Calculated properties

With r2SCAN meta-GGA, we obtain for NaCuTiSe₃ (#63) a net magnetic moment of 0.01 μB/atom. With DFT (PBE), we obtain for CsSrPS4 (P21/m) a formation energy of -1.21 eV/atom. With r2SCAN meta-GGA, we obtain for ThOS (P4/nmm) a bulk modulus of 143 GPa. In the lab, ThOS (P4/nmm) shows a bulk modulus of 201 GPa. Calculations on Mn₂CrO₄ (#227) with r2SCAN meta-GGA (remark: the magnetic order is undecided) yield a net magnetic moment of 0.29 μB/atom. When Mn2CrO4 (spinel) is measured, the saturation moment per atom is 0.154 μB.